DFT results

Calculations on an O atom (bonded to 3 In; 2.53 Å from the defect) at interstitial H (charge -1; as H on metal; nearest metals In at 1.7 Å, In at 2.0 Å, In at 3.1 Å, In at 3.5 Å and Ga at 3.7 Å) in amorphous indium gallium zinc oxide with an atomic ratio of In:Ga:Zn = 10:1:1 with DFT-r2SCAN (remark: not checked against measurements; a learned potential made the glass; usually not the lowest form at this charge; without the cell's charged background, about 0.2 eV higher per unit of positive charge; with the core hole its sign may differ) yield an O 1s binding energy shift in the initial-state approximation, relative to the O mean in the pristine film of -0.74 eV and an initial-state O 1s core-level shift (CLS) from the same atom's binding energy in the pristine structure of -0.23 eV.

Calculations on an O atom (bonded to 3 Ga; 3.28 Å from the defect) at interstitial H (charge +1; as a hydroxyl; nearest metals Ga at 2.3 Å, Zn at 2.3 Å, Ga at 2.7 Å, Ga at 3.0 Å and Ga at 3.6 Å) in amorphous Ga-Zn-O with Ga:Zn = 5:1 with DFT-r2SCAN (remark: not checked against measurements; a learned potential made the glass; without the cell's charged background, about 0.2 eV higher per unit of positive charge; with the core hole its sign may differ) yield an O 1s binding energy shift in the initial-state approximation, relative to the O mean in the pristine film of 0.15 eV and an initial-state O 1s core-level shift (CLS) from the same atom's binding energy in the pristine structure of -0.23 eV.

Calculations on an O atom (bonded to 2 Ga and 1 Zn; 3.54 Å from the defect) at interstitial H (charge +1; as a hydroxyl; nearest metals Ga at 2.4 Å, Ga at 2.5 Å, Ga at 2.6 Å, Zn at 2.9 Å and Zn at 3.1 Å) in amorphous Ga-Zn-O with Ga:Zn = 1:1 with DFT-r2SCAN (remark: not checked against measurements; a learned potential made the glass; includes a lasting rearrangement of the glass; without the cell's charged background, about 0.2 eV higher per unit of positive charge; with the core hole its sign may differ) yield an O 1s binding energy shift in the initial-state approximation, relative to the O mean in the pristine film of -0.05 eV and an initial-state O 1s core-level shift (CLS) from the same atom's binding energy in the pristine structure of -0.04 eV.

Calculations on an O atom (bonded to 3 Ga and 1 Zn; 2.61 Å from the defect) at an O vacancy holding two H (charge +2; as one H on metal and a hydroxyl; the missing O was bonded to 1 In, 1 Ga and 2 Zn; nearest metals Zn at 1.9 Å, Zn at 2.0 Å, Ga at 2.2 Å, In at 2.4 Å and Ga at 3.5 Å) in amorphous indium gallium zinc oxide with an atomic ratio of In:Ga:Zn = 1:4:1 with DFT-r2SCAN (remark: not checked against measurements; a learned potential made the glass; the structure isn't a minimum in HSE06; without the cell's charged background, about 0.2 eV higher per unit of positive charge; with the core hole its sign may differ) yield an O 1s binding energy shift in the initial-state approximation, relative to the O mean in the pristine film of 0.29 eV and an initial-state O 1s core-level shift (CLS) from the same atom's binding energy in the pristine structure of -0.04 eV.

Calculations on an O atom (bonded to 3 In; to 4 In without the defect; 2.81 Å from the defect) at an O vacancy holding one H (charge -1; as H on metal; the missing O was bonded to 4 In; nearest metals In at 2.0 Å, In at 2.3 Å, In at 2.3 Å, In at 2.3 Å and In at 3.6 Å) in amorphous In-Ga-O with In:Ga = 3:1 with DFT-r2SCAN (remark: not checked against measurements; a learned potential made the glass; it may ionize in a larger cell; metals trap two of the electrons, and in HSE06 such forms are almost never as stable as charge +1; without the cell's charged background, about 0.2 eV higher per unit of positive charge; with the core hole its sign may differ) yield an O 1s binding energy shift in the initial-state approximation, relative to the O mean in the pristine film of 0.20 eV and an initial-state O 1s core-level shift (CLS) from the same atom's binding energy in the pristine structure of -0.23 eV.

Calculations on an O atom (neighbours Zn at 2.09 Å (which has 4 O), In at 2.13 Å (6 O), In at 2.15 Å (5 O), In at 2.23 Å (6 O); 3.03 Å from the defect) at interstitial H (charge -1; as H on metal; nearest metals Zn at 1.7 Å, In at 2.0 Å, Ga at 3.0 Å, In at 3.3 Å and Zn at 3.4 Å) in amorphous indium gallium zinc oxide with an atomic ratio of In:Ga:Zn = 3:2:1 with DFT-r2SCAN (remark: not checked against measurements; a learned potential made the glass; usually not the lowest form at this charge; includes a lasting rearrangement of the glass; without the cell's charged background, about 0.2 eV higher per unit of positive charge; with the core hole its sign may differ) yield an O 1s binding energy shift in the initial-state approximation, relative to the O mean in the pristine film of -0.49 eV and an initial-state O 1s core-level shift (CLS) from the same atom's binding energy in the pristine structure of -0.40 eV.

Calculations on an O atom (bonded to 1 Ga and 2 Zn; 2.09 Å from the defect) at interstitial H (charge -1; as a hydroxyl; nearest metals Ga at 2.3 Å, Zn at 2.4 Å, Zn at 2.6 Å, Zn at 2.7 Å and Zn at 3.0 Å) in amorphous Ga-Zn oxide (Ga:Zn = 1:2) with DFT-r2SCAN (remark: not checked against measurements; a learned potential made the glass; metals trap two of the electrons, and in HSE06 such forms are almost never as stable as charge +1; includes a lasting rearrangement of the glass; without the cell's charged background, about 0.2 eV higher per unit of positive charge; with the core hole its sign may differ) yield an O 1s binding energy shift in the initial-state approximation, relative to the O mean in the pristine film of -0.36 eV and an initial-state O 1s core-level shift (CLS) from the same atom's binding energy in the pristine structure of 0.32 eV.

With DFT-r2SCAN, we obtain for an O atom (bonded to 3 Ga; 3.76 Å from the defect) at an O vacancy holding one H (charge +1; as H on metal; the missing O was bonded to 1 In and 2 Ga; nearest metals Ga at 1.9 Å, In at 2.3 Å, Ga at 2.8 Å, In at 3.5 Å and In at 3.6 Å) in amorphous In-Ga-O with In:Ga = 1:1 (remark: not checked against measurements; a learned potential made the glass; without the cell's charged background, about 0.2 eV higher per unit of positive charge; with the core hole its sign may differ) an O 1s binding energy shift in the initial-state approximation, relative to the O mean in the pristine film of -0.22 eV and an initial-state O 1s core-level shift (CLS) from the same atom's binding energy in the pristine structure of -0.03 eV.

With DFT-r2SCAN, we obtain for an O atom (bonded to 4 Zn; 3.72 Å from the defect) at an O vacancy (charge 0; the missing O was bonded to 2 Ga and 1 Zn; nearest metals Ga at 1.6 Å, Ga at 1.8 Å, Zn at 2.5 Å, Zn at 3.0 Å and Zn at 3.4 Å) in amorphous Ga-Zn-O with Ga:Zn = 1:5 (remark: not checked against measurements; a learned potential made the glass; with the core hole its sign may differ) an O 1s binding energy shift in the initial-state approximation, relative to the O mean in the pristine film of 0.38 eV and an initial-state O 1s core-level shift (CLS) from the same atom's binding energy in the pristine structure of -0.01 eV.

Calculations on an O atom (bonded to 1 In and 3 Zn; 3.79 Å from the defect) at interstitial H (charge -1; as a hydroxyl; nearest metals Ga at 2.3 Å, Zn at 2.4 Å, In at 3.0 Å, Ga at 3.1 Å and In at 3.1 Å) in amorphous indium gallium zinc oxide with an atomic ratio of In:Ga:Zn = 1:1:2 with DFT-r2SCAN (remark: not checked against measurements; a learned potential made the glass; it may ionize in a larger cell; metals trap two of the electrons, and in HSE06 such forms are almost never as stable as charge +1; without the cell's charged background, about 0.2 eV higher per unit of positive charge; with the core hole its sign may differ) yield an O 1s binding energy shift in the initial-state approximation, relative to the O mean in the pristine film of -0.38 eV and an initial-state O 1s core-level shift (CLS) from the same atom's binding energy in the pristine structure of -0.48 eV.

With DFT-r2SCAN, we obtain for an O atom (bonded to 1 In and 2 Ga; 3.66 Å from the defect) at interstitial H (charge +1; as a hydroxyl; nearest metals Zn at 2.3 Å, Ga at 2.6 Å, In at 2.6 Å, In at 2.7 Å and Ga at 2.9 Å) in amorphous In-Ga-Zn oxide (In:Ga:Zn = 2:3:1) (remark: not checked against measurements; a learned potential made the glass; without the cell's charged background, about 0.2 eV higher per unit of positive charge; with the core hole its sign may differ) an O 1s binding energy shift in the initial-state approximation, relative to the O mean in the pristine film of -0.26 eV and an initial-state O 1s core-level shift (CLS) from the same atom's binding energy in the pristine structure of 0.28 eV.

With DFT-r2SCAN, we obtain for an O atom (bonded to 1 In and 2 Ga; 2.52 Å from the defect) at an O vacancy with one H 2.3 Å away (charge -1; as H on metal; the missing O was bonded to 1 In and 3 Ga; the metals nearest to the vacant site are Ga at 1.6 Å, Ga at 1.7 Å, Ga at 2.3 Å, In at 2.7 Å and Ga at 3.3 Å) in amorphous In-Ga-O with In:Ga = 1:2 (remark: not checked against measurements; a learned potential made the glass; metals trap two of the electrons, and in HSE06 such forms are almost never as stable as charge +1; without the cell's charged background, about 0.2 eV higher per unit of positive charge; with the core hole its sign may differ) an O 1s binding energy shift in the initial-state approximation, relative to the O mean in the pristine film of 0.18 eV and an initial-state O 1s core-level shift (CLS) from the same atom's binding energy in the pristine structure of -0.24 eV.

With DFT-r2SCAN, we obtain for an O atom (bonded to 4 In; 2.80 Å from the defect) at an O vacancy (charge 0; the missing O was bonded to 3 In and 1 Zn; nearest metals In at 2.0 Å, In at 2.2 Å, In at 2.5 Å, Zn at 3.3 Å and In at 3.5 Å) in amorphous In-Zn-O with In:Zn = 5:1 (remark: not checked against measurements; a learned potential made the glass; it may ionize in a larger cell; with the core hole its sign may differ) an O 1s binding energy shift in the initial-state approximation, relative to the O mean in the pristine film of 0.57 eV and an initial-state O 1s core-level shift (CLS) from the same atom's binding energy in the pristine structure of 0.13 eV.

Calculations on an O atom (bonded to 2 In and 2 Ga; 2.78 Å from the defect) at an O vacancy (charge +2; the missing O was bonded to 2 Ga and 1 Zn; nearest metals Zn at 2.1 Å, Ga at 2.4 Å, Zn at 2.9 Å, Ga at 2.9 Å and In at 3.1 Å) in amorphous form of InGaZnO₄ with DFT-r2SCAN (remark: not checked against measurements; a learned potential made the glass; without the cell's charged background, about 0.2 eV higher per unit of positive charge; with the core hole its sign may differ) yield an O 1s binding energy shift in the initial-state approximation, relative to the O mean in the pristine film of 0.05 eV and an initial-state O 1s core-level shift (CLS) from the same atom's binding energy in the pristine structure of 0.14 eV.

With DFT-r2SCAN, we obtain for an O atom (bonded to 1 Ga and 3 Zn; 3.65 Å from the defect) at interstitial H (charge -1; as H on metal; nearest metals Zn at 1.6 Å, Ga at 1.8 Å, In at 2.8 Å, In at 3.1 Å and In at 3.3 Å) in amorphous indium gallium zinc oxide with an atomic ratio of In:Ga:Zn = 2:1:2 (remark: not checked against measurements; a learned potential made the glass; usually not the lowest form at this charge; without the cell's charged background, about 0.2 eV higher per unit of positive charge; with the core hole its sign may differ) an O 1s binding energy shift in the initial-state approximation, relative to the O mean in the pristine film of -0.21 eV and an initial-state O 1s core-level shift (CLS) from the same atom's binding energy in the pristine structure of -0.69 eV.

With DFT-r2SCAN, we obtain for an O atom (bonded to 3 Zn; to 4 Zn without the defect; 1.66 Å from the defect) at interstitial H (charge +1; as a hydroxyl; nearest metals Zn at 2.3 Å, Zn at 2.5 Å, In at 2.6 Å, In at 2.9 Å and Zn at 2.9 Å) in amorphous In-Zn oxide (In:Zn = 1:3) (remark: not checked against measurements; a learned potential made the glass; includes a lasting rearrangement of the glass; without the cell's charged background, about 0.2 eV higher per unit of positive charge; with the core hole its sign may differ) an O 1s binding energy shift in the initial-state approximation, relative to the O mean in the pristine film of -0.27 eV and an initial-state O 1s core-level shift (CLS) from the same atom's binding energy in the pristine structure of 0.00 eV.

With DFT-r2SCAN, we obtain for an O atom (bonded to 3 Ga; 2.55 Å from the defect) at an O vacancy (charge 0; the missing O was bonded to 2 Ga and 1 Zn; nearest metals Ga at 1.6 Å, Zn at 1.8 Å, Ga at 2.3 Å, Ga at 2.5 Å and Zn at 3.4 Å) in amorphous Ga-Zn-O with Ga:Zn = 2:1 (remark: not checked against measurements; a learned potential made the glass; with the core hole its sign may differ) an O 1s binding energy shift in the initial-state approximation, relative to the O mean in the pristine film of 0.48 eV and an initial-state O 1s core-level shift (CLS) from the same atom's binding energy in the pristine structure of 0.00 eV.

Calculations on an O atom (bonded to 4 In; 2.93 Å from the defect) at interstitial H (charge -1; as H on metal; nearest metals In at 1.8 Å, In at 2.7 Å, Zn at 2.9 Å, In at 2.9 Å and Zn at 3.5 Å) in amorphous In-Zn-O with In:Zn = 1:1 with DFT-r2SCAN (remark: not checked against measurements; a learned potential made the glass; the structure isn't a minimum in HSE06; usually not the lowest form at this charge; without the cell's charged background, about 0.2 eV higher per unit of positive charge; with the core hole its sign may differ) yield an O 1s binding energy shift in the initial-state approximation, relative to the O mean in the pristine film of -0.19 eV and an initial-state O 1s core-level shift (CLS) from the same atom's binding energy in the pristine structure of -0.32 eV.

With DFT-r2SCAN, we obtain for an O atom (bonded to 4 Zn; 3.29 Å from the defect) at an O vacancy (charge +2; the missing O was bonded to 1 In and 2 Zn; nearest metals In at 2.1 Å, Zn at 2.3 Å, Zn at 2.4 Å, Zn at 3.1 Å and Zn at 3.1 Å) in amorphous In-Zn oxide (In:Zn = 1:5) (remark: not checked against measurements; a learned potential made the glass; without the cell's charged background, about 0.2 eV higher per unit of positive charge; with the core hole its sign may differ) an O 1s binding energy shift in the initial-state approximation, relative to the O mean in the pristine film of 0.56 eV and an initial-state O 1s core-level shift (CLS) from the same atom's binding energy in the pristine structure of 0.14 eV.

Calculations on an O atom (bonded to 2 In and 2 Zn; 3.18 Å from the defect) at interstitial H (charge +1; as a hydroxyl; nearest metals Zn at 2.4 Å, Zn at 2.4 Å, Zn at 2.5 Å, In at 2.8 Å and Ga at 2.8 Å) in amorphous indium gallium zinc oxide with an atomic ratio of In:Ga:Zn = 1:3:6 with DFT-r2SCAN (remark: not checked against measurements; a learned potential made the glass; includes a lasting rearrangement of the glass; without the cell's charged background, about 0.2 eV higher per unit of positive charge; with the core hole its sign may differ) yield an O 1s binding energy shift in the initial-state approximation, relative to the O mean in the pristine film of 0.09 eV and an initial-state O 1s core-level shift (CLS) from the same atom's binding energy in the pristine structure of 0.17 eV.

Calculations on an O atom (bonded to 3 In and 1 Zn; 2.97 Å from the defect) at two interstitial H from a split H2 (charge 0; as one H on metal and a hydroxyl; the metals nearest to either H are Zn at 1.7 Å, In at 2.1 Å, In at 2.6 Å, In at 2.8 Å and In at 2.9 Å) in amorphous In-Zn-O with In:Zn = 2:1 with DFT-r2SCAN (remark: not checked against measurements; a learned potential made the glass; with the core hole its sign may differ) yield an O 1s binding energy shift in the initial-state approximation, relative to the O mean in the pristine film of 0.19 eV and an initial-state O 1s core-level shift (CLS) from the same atom's binding energy in the pristine structure of -0.04 eV.

Calculations on an O atom (bonded to 2 In, 1 Ga and 2 Zn; 3.61 Å from the defect) at interstitial H (charge +1; as a hydroxyl; nearest metals In at 2.4 Å, Zn at 2.5 Å, Zn at 2.6 Å, In at 2.6 Å and In at 2.6 Å) in amorphous indium gallium zinc oxide with an atomic ratio of In:Ga:Zn = 3:1:1 with DFT-r2SCAN (remark: not checked against measurements; a learned potential made the glass; without the cell's charged background, about 0.2 eV higher per unit of positive charge; with the core hole its sign may differ) yield an O 1s binding energy shift in the initial-state approximation, relative to the O mean in the pristine film of -0.08 eV and an initial-state O 1s core-level shift (CLS) from the same atom's binding energy in the pristine structure of 0.12 eV.

Calculations on an O atom (bonded to 1 In, 1 Ga and 1 Zn; 3.34 Å from the defect) at an O vacancy (charge 0; the missing O was bonded to 2 In and 2 Zn; nearest metals In at 1.6 Å, Zn at 1.8 Å, In at 2.3 Å, Zn at 2.5 Å and Zn at 3.4 Å) in amorphous indium gallium zinc oxide with an atomic ratio of In:Ga:Zn = 2:1:3 with DFT-r2SCAN (remark: not checked against measurements; a learned potential made the glass; with the core hole its sign may differ) yield an O 1s binding energy shift in the initial-state approximation, relative to the O mean in the pristine film of 0.00 eV and an initial-state O 1s core-level shift (CLS) from the same atom's binding energy in the pristine structure of 0.09 eV.

With DFT-r2SCAN, we obtain for an O atom (of a hydroxyl; neighbours Zn at 1.91 Å (which has 4 O), Zn at 2.01 Å (4 O), Zn at 2.09 Å (5 O); H at 0.993 Å; 0.99 Å from the defect) at interstitial H (charge +1; as a hydroxyl; nearest metals Ga at 2.3 Å, Zn at 2.4 Å, Zn at 2.4 Å, Ga at 2.7 Å and Zn at 2.7 Å) in amorphous indium gallium zinc oxide with an atomic ratio of In:Ga:Zn = 1:3:2 (remark: not checked against measurements; a learned potential made the glass; without the cell's charged background, about 0.2 eV higher per unit of positive charge; with the core hole its sign may differ) an O 1s binding energy shift in the initial-state approximation, relative to the O mean in the pristine film of 0.10 eV and an initial-state O 1s core-level shift (CLS) from the same atom's binding energy in the pristine structure of 0.53 eV.

With DFT-r2SCAN, we obtain for an O atom (bonded to 1 In and 3 Zn; 3.30 Å from the defect) at an O vacancy with one H 2.4 Å away (charge -1; as H on metal; the missing O was bonded to 1 In and 2 Zn; the metals nearest to the vacant site are Zn at 1.5 Å, Zn at 1.6 Å, In at 2.4 Å, Zn at 2.8 Å and Zn at 2.9 Å) in amorphous indium gallium zinc oxide with an atomic ratio of In:Ga:Zn = 5:1:6 (remark: not checked against measurements; a learned potential made the glass; it may ionize in a larger cell; metals trap two of the electrons, and in HSE06 such forms are almost never as stable as charge +1; without the cell's charged background, about 0.2 eV higher per unit of positive charge; with the core hole its sign may differ) an O 1s binding energy shift in the initial-state approximation, relative to the O mean in the pristine film of -0.23 eV and an initial-state O 1s core-level shift (CLS) from the same atom's binding energy in the pristine structure of -0.01 eV.

Calculations on an O atom (bonded to 1 In and 2 Ga; 3.63 Å from the defect) at an O vacancy holding one H (charge -1; as H on metal; the missing O was bonded to 1 In, 1 Ga and 1 Zn; nearest metals Zn at 1.7 Å, Ga at 1.9 Å, In at 2.6 Å, Ga at 3.0 Å and Ga at 3.4 Å) in amorphous indium gallium zinc oxide with an atomic ratio of In:Ga:Zn = 1:2:1 with DFT-r2SCAN (remark: not checked against measurements; a learned potential made the glass; it may ionize in a larger cell; metals trap two of the electrons, and in HSE06 such forms are almost never as stable as charge +1; without the cell's charged background, about 0.2 eV higher per unit of positive charge; with the core hole its sign may differ) yield an O 1s binding energy shift in the initial-state approximation, relative to the O mean in the pristine film of -0.16 eV and an initial-state O 1s core-level shift (CLS) from the same atom's binding energy in the pristine structure of 0.01 eV.

Calculations on an O atom (bonded to 3 Ga; 3.01 Å from the defect) at an O vacancy (charge 0; the missing O was bonded to 3 Ga; nearest metals Ga at 1.4 Å, Ga at 1.5 Å, Ga at 2.8 Å, Ga at 3.2 Å and Ga at 3.3 Å) in amorphous form of Ga₂O₃ with DFT-r2SCAN (remark: not checked against measurements; a learned potential made the glass; with the core hole its sign may differ) yield an O 1s binding energy shift in the initial-state approximation, relative to the O mean in the pristine film of -0.67 eV and an initial-state O 1s core-level shift (CLS) from the same atom's binding energy in the pristine structure of 0.08 eV.

With DFT-r2SCAN, we obtain for an O atom (bonded to 1 In and 2 Ga; 3.40 Å from the defect) at an O vacancy (charge 0; the missing O was bonded to 3 Ga; nearest metals Ga at 1.4 Å, Ga at 1.7 Å, Ga at 2.1 Å, Ga at 3.1 Å and Ga at 3.6 Å) in amorphous In-Ga-O with In:Ga = 1:5 (remark: not checked against measurements; a learned potential made the glass; with the core hole its sign may differ) an O 1s binding energy shift in the initial-state approximation, relative to the O mean in the pristine film of -0.14 eV and an initial-state O 1s core-level shift (CLS) from the same atom's binding energy in the pristine structure of -0.21 eV.

With DFT-r2SCAN, we obtain for an O atom (bonded to 2 In and 1 Zn; to 2 In and 2 Zn without the defect; 1.80 Å from the defect) at interstitial H (charge +1; as a hydroxyl; nearest metals In at 2.7 Å, Zn at 2.9 Å, In at 3.0 Å, Zn at 3.0 Å and In at 3.0 Å) in amorphous indium gallium zinc oxide with an atomic ratio of In:Ga:Zn = 2:2:1 (remark: not checked against measurements; a learned potential made the glass; includes a lasting rearrangement of the glass; without the cell's charged background, about 0.2 eV higher per unit of positive charge; with the core hole its sign may differ) an O 1s binding energy shift in the initial-state approximation, relative to the O mean in the pristine film of -0.43 eV and an initial-state O 1s core-level shift (CLS) from the same atom's binding energy in the pristine structure of -0.26 eV.